When Zr at the Σ7 (321)[-111] symmetric tilt grain boundary in fcc Cu (one solute atom per 0.96 nm²) is calculated with r²SCAN (remark: not checked against measurements), the ΔE_seg,FS from substitutional bulk Cu, minimum-energy site on either fracture surface, negative if bound is -0.47 eV.

When Al at the coincidence interface of Cu(111) with two sheets of 2H-MoS2 (one solute atom per 1.04 nm², matched at 19:12 surface cells, rotated by 6.6°, MoS2 strained by -0.2% and -0.2%) is calculated with r2SCAN+rVV10 (remark: not checked against measurements; an idealized interface, with no sites tried inside the MoS2; includes a transfer of charge that parted faces wouldn't have), the ΔE_seg^s, bulk Cu substitutional site → MoS2 fracture surface (negative if segregation is favored) is 2.83 eV.

When Ga at the Cu/TiN coincidence phase boundary with (111) planes facing each other and Ti-terminated TiN (areal solute density 1/0.66 nm⁻², commensurate 4:3 surface cells, θ = 30°, ε(TiN) = -2.4%, -2.4%) is calculated with r²SCAN (remark: not checked against measurements; an idealized interface, with no sites tried inside the TiN; the conductor would break within itself first), the free-surface segregation energy of a solute from a substitutional site in bulk Cu to the Cu fracture surface (negative if bound) is -0.47 eV.